A Br atom (in BrH2Si; bonded to Si, and to Cu of the surface) of reacted SiH2Br2 (split into BrH2Si (on Cu) and Br (on Cu)) on clean Cu(111) (coverage 1.14 per nm²) was studied in r²SCAN on r²SCAN+rVV10 geometries (remark: other products may be lower), where its Bader charge of Br (ground state) equals -0.62 e, its Bader charge of Br (with the core hole, counting its charge) equals -0.04 e and its adsorbate's gain of Bader electrons with the core hole (which overstates the charge transfer) equals 0.65.

An interstitial Br atom in ZrN (zirconium nitride) in Fm-3m (most stable site, Br takes a site of N and pushes that atom out, Br next to 4 N and 6 Zr, host N displaced off the lattice sites) was studied in DFT (r2SCAN), where its Bader charge of Br equals -0.83 e and its Bader volume of Br equals 17.8 Å³.